Formula; Symmetry; Functional; V/N [Å3/atom]
SrAg2Pb2; P4/nmm; HSE06; 28.0